Computed values

thermal ALD of Ru on Ru(10-11) using Ru(chd)(CO)3 followed by O2 and then H2, doses: 10 Pa for 2 s then 100 Pa for 10 s then 100 Pa for 10 s, with 5 s purges, chd: 1,3-cyclohexadiene; a mean-field microkinetic model on RPBE//rev-vdW-DF2 (worse than guessing on published processes) (remark: this model missed its lab check; the precursor already loosens a ligand as it lands; the model has no sink for the precursor's carbon, so any that stays limits growth; saturation is unsure, as dense layers rebuild the surface); lowest temperature of the ALD window (scanned from 50 to 400 °C) 50 °C
thermal ALD of TiSi2 on Si/Ti-terminated C54-TiSi2(131) (axes a < b < c) from TiF4, then SiH4, doses: 10 Pa for 2 s then 100 Pa for 10 s, with 5 s purges; a mean-field microkinetic model on rev-vdW-DF2 (worse than guessing on published processes) (remark: this model missed its lab check; some by-products' volatility is assumed; saturation is unsure, as dense layers rebuild the surface; rests on which adsorbates are assumed to crowd each other; by-products leave only because the model's crowding weakens their binding); lowest temperature of the ALD window (scanned from 50 to 400 °C) 400 °C; highest temperature of the ALD window (scanned from 50 to 400 °C) 400 °C